## NiMgO2 in Pnnm, no. 58
r2SCAN+U results
D_calc: 5.14 g/cm3

## In2RuVO8 in P2/c
r²SCAN results
D_calc: 6.24 g/cm3
energy relative to the most stable decomposition products: 36 meV/atom
atomization energy per atom: 5.00 eV per atom

## LiTcO4 (lithium pertechnetate) in P21/c, no. 14
r²SCAN results
elastic shear modulus: 15 GPa
Young's modulus of elasticity: 37 GPa

## GaAl4N5 in P21
r²SCAN results
average volume per atom: 10.6 A^3/atom

## Ga5RuO4 in C2/m
r²SCAN results
average volume per atom: 12.1 A^3/atom

## OsCr2RbO6 in P6322, no. 182
r2SCAN with spin-orbit coupling in second variation results
orbital moment mL of the most magnetic atom calculated with r²SCAN: -0.025 μB

## W2Fe2O9 in P21/m, no. 11
HSE06 results
calculated energy band gap: 2.95 eV

## WMg2Se5 in Pca21, no. 29
r2SCAN+rVV10 results
total magnetic moment per atom: 0.00 Bohr magnetons per atom

## Tc3ScCu3PrO12 in P2/c, no. 13
r2SCAN+U+rVV10 results
average volume per atom: 10.8 A^3/atom

## Ir2SiO7 in P2221
r2SCAN+rVV10 results
D_calc: 7.78 g/cm3
energy relative to the most stable decomposition products: 86 meV/atom
atomization energy per atom: 5.42 eV per atom
electronic DOS g(EF): 0.38 per eV per atom

## AlGeSe in R-3m, no. 166
r2SCAN+rVV10 results
Young's modulus of elasticity: 56 GPa

## TiFeAsSe2 in P21/m, no. 11
r2SCAN+rVV10 results
average volume per atom: 19.0 A^3/atom

## CoSr4N3 in C2/m, no. 12
r²SCAN results
average volume per atom: 22.5 A^3/atom

## Sr2AlSbO5 in P-1
r²SCAN results
E_form: -2.76 eV per atom

## PtIr2Zr (110) surface in P4/mmm, no. 123
r²SCAN results
surface energy: 2.78 J/m2

## Al4MoC3 in P63/mmc, no. 194
r²SCAN results
average volume per atom: 12.4 A^3/atom